Crystal, System, Method, Remark, Result
4H-carborundum, "Cr_{Si} center, lowest-energy configuration for each charge state", HSE06 hybrid DFT, not checked against measurements, "lowest principal value of the force dipole tensor at defect charge q = 0 (positive when it dilates the crystal) 3.3 eV; P2 (q = 0), elastic dipole tensor eigenvalue with P1 ≤ P2 ≤ P3 (positive for expansion) 4.7 eV; maximum eigenvalue of the elastic dipole tensor Pij for q = 0 (positive = expansive) 4.7 eV"
monoclinic hafnium dioxide, "Ca_{Hf} center, lowest-energy configuration for each charge state", r2SCAN meta-GGA, not checked against measurements, "lowest principal value of the defect elastic dipole, q = -2, Fermi energy at the valence-band maximum (expansion positive) 7.4 eV; middle eigenvalue of the elastic dipole tensor, charge state -2, EF at the valence band maximum (positive for lattice expansion) 9.7 eV; largest elastic dipole eigenvalue at charge -2, Fermi energy at the valence-band maximum (positive if the lattice expands) 18.1 eV"